When Cd4SeSPo2 (space group Ama2) is calculated with GGA-PBEsol, the v$_{t}$ (polycrystal) is 1.387 km/s and the Debye temperature from elastic constants is 147.6 K.
We ran GGA-PBEsol on orthorhombic MgTiZnGa (space group Pmmm) and found that its v$_{t}$ (polycrystal) is 3.366 km/s and its Debye temperature from elastic constants is 442.7 K.
We ran PET-OMAD-S (machine-learned potential) on monoclinic Cu$_{2}$SiSe$_{3}$ (space group Cm) (Cm ordering, 50% unlike pairs) and found that its v$_{t}$ (polycrystal) is 1.874 km/s and its Debye temperature from elastic constants is 230.0 K.
When hexagonal Co$_{7}$Pd$_{2}$ (space group P$\bar{6}$2m) is calculated with r²SCAN, the v$_{t}$ (polycrystal) is 1.538 km/s and the Debye temperature from elastic constants is 228.2 K.
When tetragonal MnCo$_{2}$Pt$_{9}$ (space group P4/mmm) is calculated with GGA-PBEsol, the v$_{t}$ (polycrystal) is 2.375 km/s and the Debye temperature from elastic constants is 326.8 K.
We ran GGA-PBEsol on tetragonal Pd$_{4}$CoNiIn$_{6}$ (space group I4/mmm) and found that its v$_{t}$ (polycrystal) is 1.973 km/s and its Debye temperature from elastic constants is 260.8 K.
When TiCoGe (space group P-62m) is calculated with GGA-PBEsol, the v$_{t}$ (polycrystal) is 3.443 km/s and the Debye temperature from elastic constants is 483.5 K.
We ran PET-OMat-S (machine-learned potential) on orthorhombic Ti$_{2}$FeIr$_{2}$CuGa$_{2}$ (space group I222) and found that its v$_{t}$ (polycrystal) is 2.366 km/s and its Debye temperature from elastic constants is 329.3 K.
We ran PET-MAD-S 1.6 (machine-learned potential) on orthorhombic CuAgAl$_{2}$Te$_{4}$ (space group Aem2) and found that its v$_{t}$ (polycrystal) is 1.829 km/s and its Debye temperature from elastic constants is 198.5 K.
We ran GGA-PBEsol on MnRh5Ag2 (space group I4/mmm) (remark: not the ground state) and found that its v$_{t}$ (polycrystal) is 2.890 km/s and its Debye temperature from elastic constants is 398.1 K.
We ran GGA-PBEsol on MnPd2Co3 (space group C2/m) and found that its v$_{t}$ (polycrystal) is 2.729 km/s and its Debye temperature from elastic constants is 394.1 K.
We ran GGA-PBEsol on orthorhombic ScCuAlSn (space group Pmmm) and found that its v$_{t}$ (polycrystal) is 3.095 km/s and its Debye temperature from elastic constants is 394.4 K.
We ran r²SCAN on orthorhombic Rb$_{2}$GeSb$_{2}$ (space group Ibam) and found that its v$_{t}$ (polycrystal) is 1.327 km/s and its Debye temperature from elastic constants is 128.5 K.
We ran MACE-MPA-0 (machine-learned potential) on orthorhombic TiRu$_{4}$Al$_{3}$ (space group Cmcm) and found that its v$_{t}$ (polycrystal) is 3.799 km/s and its Debye temperature from elastic constants is 521.9 K.
We ran r²SCAN on orthorhombic ordered Si$_{0.5}$Sn$_{0.5}$ (space group Pnnm) and found that its v$_{t}$ (polycrystal) is 3.071 km/s and its Debye temperature from elastic constants is 337.4 K.
We ran PET-OMat-S (machine-learned potential) on monoclinic Ag$_{2}$CdGeTe$_{3}$S (space group Cm) (Cm ordering, 50% unlike pairs) and found that its v$_{t}$ (polycrystal) is 1.540 km/s and its Debye temperature from elastic constants is 164.8 K.